Calculated properties

Formula	Space group	Case	Functional	Remark	Surface energy [J/m²]
(110)-oriented CoRhMnSi surface	F4̄3m, cubic	6.1 Å thin film	MACE-MPA-0 (machine-learned potential)	-	1.8
(101)-oriented Ag₄Au₅Ge surface	P4/mmm, tetragonal	11.4 Å thin film	PBEsol+D3(BJ)	doubtful: it includes the strain energy of another functional's geometry	1.8
CoNiCu3	R3m	(11-20) surface, 6.2 Å film	SOGGA	doubtful: it includes the strain energy of another functional's geometry	2.4
(010)-oriented Pd₂Y₇Se₂ surface	Imm2, orthorhombic	15.2 Å thin film	DFT-HSE06	doubtful: it includes the strain energy of another functional's geometry	1.4
LaVO4	I41/a	(001) surface, 11.9 Å film	DFT-PBEsol	-	0.7
LuFe2Si2	I4/mmm	(100) surface, 7.7 Å film	DFT-r2SCAN	doubtful	2.0
(110)-oriented Ta₂Ti surface	I4/mmm, tetragonal	11.6 Å thin film	EAM (force field)	-	1.8
(101̄0)-oriented ThNF surface	R3̄m, rhombohedral	3.4 Å thin film	r²SCAN+SOC	-	1.3
(010)-oriented ordered CsCuS₀.₅Se₀.₅ surface	Amm2, orthorhombic	8.0 Å thin film	HSE12s	doubtful: it includes the strain energy of another functional's geometry	0.3
(001)-oriented orthorhombic TlO₄Cl surface	Pnma, orthorhombic	3.7 Å thin film	DFT-PBEsol	-	0.1
(100)-oriented Pd₂Ca₂Sr surface	P4/mbm, tetragonal	7.9 Å thin film	DFT-r2SCAN	-	0.5
(110)-oriented AlPtMnTi surface	F4̄3m, cubic	8.5 Å thin film	r²SCAN+rVV10	-	2.0
(110)-oriented Zn₂RhTi₃ surface	P4mm, tetragonal	4.4 Å thin film	r²SCAN+D3(BJ)	-	2.2
(110)-oriented Sn₂InAg surface	P4/mmm, tetragonal	7.0 Å thin film	DFT-HSE06	doubtful: it includes the strain energy of another functional's geometry	0.4
(110)-oriented Ni₂Co₅Mn₃ surface	P4/mmm, tetragonal	5.2 Å thin film	MEAM (force field)	not the ground state	1.9
(112̄0)-oriented MnAgSe₂ surface	P3̄m1, trigonal	3.8 Å thin film	CHGNet 0.3.0 (machine-learned potential)	-	0.1
LaYCu2O4	P-3m1	(11-20) surface, 3.7 Å film	DFT-HSE06	-	0.6
(001)-oriented PdPS surface	P2₁3, cubic	8.7 Å thin film	rMS-RPBEl	doubtful: it includes the strain energy of another functional's geometry	0.2
(001)-oriented MoAl₂O₆ surface	P4₂/mnm, tetragonal	4.3 Å thin film	DFT-r2SCAN	-	2.0
(010)-oriented BiAg₅Te₆ surface	C2/m, monoclinic	6.2 Å thin film	DFT-r2SCAN	-	0.5
Mg2LaAu4Zn	R-3m	(11-20) surface, 6.8 Å film	r²SCAN+D3(BJ)-ATM	doubtful: it includes the strain energy of another functional's geometry	1.1
(010)-oriented Y₅S₆ surface	C2/m, monoclinic	17.3 Å thin film	DFT-HSE06	doubtful: it includes the strain energy of another functional's geometry	1.4
(110)-oriented Al₅Co₄Ta surface	P4/mmm, tetragonal	6.0 Å thin film	mBEEF	doubtful: it includes the strain energy of another functional's geometry	2.5
(100)-oriented CaKRbH₄ surface	I4mm, tetragonal	6.6 Å thin film	DFT-HSE06	-	0.3
(112̄0)-oriented TlLi₂AsI₆ surface	R3̄, rhombohedral	10.8 Å thin film	DFT-PBEsol	-	0.2
(010)-oriented Fe₇Mn surface	Cmmm, orthorhombic	3.9 Å thin film	SevenNet-l3i5 (machine-learned potential)	-	1.5
(101̄0)-oriented Ni₂Ca surface	P6₃/mmc, hexagonal	8.6 Å thin film	HSE03	doubtful: it includes the strain energy of another functional's geometry	1.0
(100)-oriented PtB surface	I4/mmm, tetragonal	3.8 Å thin film	r²SCAN+D3(BJ)-ATM+SOC	-	2.2
(110)-oriented ZnRhScMg surface	F4̄3m, cubic	6.8 Å thin film	DFT (LDA)	doubtful: it includes the strain energy of another functional's geometry	1.6
GdRu2B2	Fddd	(001) surface, 4.9 Å film	DFT-r2SCAN	doubtful: it includes the strain energy of another functional's geometry	2.2
(110)-oriented CuCo₂Hf₃ surface	P4/mmm, tetragonal	6.7 Å thin film	DFT-r2SCAN	-	1.8
(100)-oriented AlMo surface	P4/nmm, tetragonal	8.0 Å thin film	r²SCAN+SOC	-	2.7